DFT results

r²SCAN run on hcp Ru(10-10) dosed at random with F to 7.6 atoms/nm² and then annealed, mean of 2 samples, cut with its top layer 0.78 Å above the next, 92 Å² surface cell (remark: not checked against measurements) finished: k∥-conserving fraction of electron reflection = 0.51, fraction of electrons reflected into a different band = 0.61
r²SCAN run on F-covered fcc Cu(100), 7.8 F atoms nm⁻², random deposition followed by annealing, averaged over 2 configurations, surface cell area 102 Å² (remark: not checked against measurements) finished: k∥-conserving fraction of electron reflection = 0.54, fraction of electrons reflected into a different band = 0.00
r²SCAN run on bcc W(100) with one adsorbed S atom per cell, 161 Å² surface cell (remark: not checked against measurements; the bare face reconstructs in this cell) finished: k∥-conserving fraction of electron reflection = 0.72, fraction of electrons reflected into a different band = 0.35
r²SCAN run on hcp Ru(0001) with a thin SiC capping layer generated by melt-quench, layer atom density 43 per nm², sample mean (N = 2), simulation cell area 101 Å² (remark: not checked against measurements; a learned potential made the layer) finished: k∥-conserving fraction of electron reflection = 0.43, fraction of electrons reflected into a different band = 0.46
r²SCAN run on fcc-Al(111) + 1 S adatom/cell, in-plane cell area 111 Å² (remark: not checked against measurements) finished: k∥-conserving fraction of electron reflection = 0.72, fraction of electrons reflected into a different band = 0.06
r²SCAN run on Si-terminated fluorite CoSi2(111) under a thin melt-quenched SiC layer, 147 Å² surface cell, crystal cut with its topmost layer 0.77 Å above the adjacent (Co) layer, covered by 44 atoms/nm², mean of 2 samples (remark: not checked against measurements; a learned potential made the layer) finished: k∥-conserving fraction of electron reflection = 0.28, fraction of electrons reflected into a different band = 0.51
r²SCAN run on H-covered fcc Rh(100), 7.8 H atoms nm⁻², random deposition followed by annealing, averaged over 2 configurations, surface cell area 116 Å² (remark: not checked against measurements) finished: k∥-conserving fraction of electron reflection = 0.78, fraction of electrons reflected into a different band = 0.27
r²SCAN run on Al-terminated θ-CuAl2(001) with one adsorbed C atom per cell, 144 Å² surface cell (remark: not checked against measurements) finished: k∥-conserving fraction of electron reflection = 0.75, fraction of electrons reflected into a different band = 0.26